Calculated properties

Task: estimate the r2SCAN+SOC result for CsZnTiOF5 [Imma].
Answer: valence spin splitting 0.00 meV, valence spin splitting coefficient α 0.00 eV Å, conduction spin splitting 0.00 meV and conduction spin splitting coefficient α 0.00 eV Å

Q: What does r2SCAN+SOC give for CsMo3Br3Cl4 [P-31c]?
A: The valence spin splitting is 0.00 meV, the valence spin splitting coefficient α is 0.00 eV Å, the conduction spin splitting is 0.00 meV and the conduction spin splitting coefficient α is 0.00 eV Å.

Q: What does r2SCAN+SOC give for GePN3 [P21]?
A: The valence spin splitting is 1 meV and the conduction spin splitting is 0.00 meV.

Q: What does r2SCAN+SOC give for berlinite (AlPO4) [P3121]?
A: The valence spin splitting is 0.00 meV and the conduction spin splitting is 0.00 meV.